## interstitial oxygen in amorphous InGaZnO$_4$, at a site where it rests at charge 0 as a peroxide ion, with O bonded to Ga at 1.99 Å, Zn at 2.06 Å, In at 2.30 Å, and O bonded to Zn at 1.99 Å, Zn at 2.20 Å
r²SCAN results
remark: a learned potential made the glass; not checked against measurements, and a related check on crystals missed; the RPA puts such levels lower in energy; one site in one model
E$_{CBM}$ - E(0/2-): 1.12 eV